Calculated properties

crystal & system & functional & remark & outward normal displacement of Ga at t = 8.45 fs [angstrom] & outward normal displacement of Ga at t = 17.68 fs [angstrom] & outward normal displacement of Ga at t = 26.18 fs [angstrom] & outward normal displacement of Ga at t = 37.6 fs [angstrom] & outward normal displacement of Ga at t = 50.47 fs [angstrom] & outward normal displacement of Ga at t = 62.11 fs [angstrom] \\
\hline
bare amorphous InGaZnO4 & recoil ejection of Ga from the surface, kick along the outward normal to the Ga atom, which has 4 Ga-O bonds to the surface and lies 1.28 Å below the highest atom, 1.16 nm² cell at 0 K, one trajectory after a recoil of 14.85 eV & r2SCAN molecular dynamics & a learned potential made the glass & 0.53 & 1.07 & 1.51 & 2.04 & 2.58 & 3.02 \\